DFT results

| crystal | symmetry | system | theory | result |
|---|---|---|---|---|
| TaW | Cmmm, no. 65 | Fe_W, 6.25% Fe doping | GGA-PBEsol | lattice parameter a 3.195 Å; lattice parameter b 4.565 Å; c 4.489 Å; mean dopant-site bond length (CN = 8) 2.742 Å; ΔV/V (per-atom volumes) -0.941 % |
| anhydrite (anhydrous calcium sulfate) | Cmcm, no. 63 | (1 0 0) slab, 7.0 Å thick film | PBE0@PBE | electron affinity (EA) 0.9 eV |